baddeleyite-type HfO2, Va_O-Sr_Hf associate, charge -1, spin 1/2, on the O site with 3 Hf at a mean 2.08 Å, about C1 symmetry, nucleus: Hf with 7 O at 2.03 to 2.25 Å, 3.52 Å from the atom with the most spin | DD-PBE0 on HSE06 geometries | N↑ − N↓ in the atom's Voronoi cell: 0.006 electrons
4H-SiC in P63mc, Cd on Si's site, 4H polytype, charge -1, spin 1/2, on the hexagonal site of Si, about C1 symmetry, nucleus: Si with 4 C at 1.85 to 1.89 Å, 1.85 Å from the atom with the most spin | PBEsol on HSE06 geometries | N↑ − N↓ in the atom's Voronoi cell: 0.014 electrons
HfZrO4 in Pc, Sc_Hf-Sc_Hf associate, polar orthorhombic phase, Hf and Zr in alternate (001) planes, charge -1, spin 1/2, about C1 symmetry, nucleus: Sc with 7 O at 2.06 to 2.30 Å, part of the defect, 2.25 Å from the atom with the most spin | PBEsol on HSE06 geometries (remark: this charge is never the stable one) | N↑ − N↓ in the atom's Voronoi cell: -0.009 electrons
diamond cubic Si in Fd-3m, In on Si's site next to interstitial Cr, charge 0, spin 5/2, about C3v symmetry, nucleus: Cr with 9 Si at 2.50 to 2.81 Å and 1 In at 2.64 Å, part of the defect and with the most spin | r2SCAN on HSE06 geometries | N↑ − N↓ in the atom's Voronoi cell: 3.777 electrons
m-ZrO2, point defect Sc_Zr, charge 0, spin 1/2, about C1 symmetry, nucleus: Sc with 7 O at 2.06 to 2.35 Å, part of the defect, 2.2 Å from the atom with the most spin | PBEsol on HSE06 geometries (remark: a lower, rearranged state exists) | N↑ − N↓ in the atom's Voronoi cell: -0.009 electrons
GaP, point defect Nb_Ga, charge +1, spin 1/2, about D2d symmetry, nucleus: P with 4 Ga at 2.35 to 2.36 Å, 5.96 Å from the atom with the most spin, mean of 8 alike | DD-PBE0 on HSE06 geometries | N↑ − N↓ in the atom's Voronoi cell: 0.003 electrons
hexagonal La2O3 in P-3m1, Co on La's site, charge +1, spin 5/2, about C3v symmetry, nucleus: La with 7 O at 2.34 to 2.82 Å, 5.34 Å from the atom with the most spin | PBEsol on HSE06 geometries | N↑ − N↓ in the atom's Voronoi cell: 0.002 electrons
AlN, Y_Al-Y_Al associate, charge -1, spin 1/2, about Cs symmetry, nucleus: Al with 4 N at 1.79 to 1.92 Å, 3.28 Å from the atom with the most spin | PBEsol on HSE06 geometries | N↑ − N↓ in the atom's Voronoi cell: 0.005 electrons